{"compound": "(2×4) mixed-dimer phase of the bare InP(001) surface", "system": "neutral Zn atom on In's site, 2.77 nm² cell", "method": "r2SCAN+rVV10", "average distance from the zinc atom in the uppermost atomic layer to the host atoms bonded to it [Å]": 2.59, "mean length of the Zn atom's bonds to the host (in the second atomic layer (a fourfold site next to two cations)) [Å]": 2.55, "mean length of the Zn atom's bonds to the host (in the second atomic layer (a threefold site next to one cation)) [Å]": 2.46, "mean length of the Zn atom's bonds to the host (in the fourth atomic layer) [Å]": 2.42, "mean distance from zinc in the sixth atomic layer to its bonded host neighbours [Å]": 2.39}
{"compound": "clean (2×2)-reconstructed GaAs(111)A surface", "system": "neutral Zn atom on Ga's site, 1.66 nm² cell", "method": "r2SCAN+rVV10", "remark": "a carrier lies partly on the slab's underside", "average distance from the zinc atom in the uppermost atomic layer to the host atoms bonded to it [Å]": 2.42, "mean distance from Zn in the third atomic layer to its bonded host neighbours [Å]": 2.46, "mean length of the Zn atom's bonds to the host (in the fifth atomic layer) [Å]": 2.43}